compound, symmetry, system, functional, result
InRh2Hf2, P4/mbm, "(101) surface plane, 10.3 Å film", r2SCAN, E_surf 1.86 J/m2
ordered AlP0.4As0.2Sb0.4, Cm, "neutral antisite P on the Al sublattice (P_Al) (next to 1 P and 3 Sb), 30-atom cell", r2SCAN, net magnetic moment of the simulation cell (spin only) 0.001 Bohr magnetons; maximum site-projected spin moment 0.000 Bohr magnetons